GeHf₂O₈Zr (space group #12); r2SCAN meta-GGA; CBM effective mass 0.65 m_e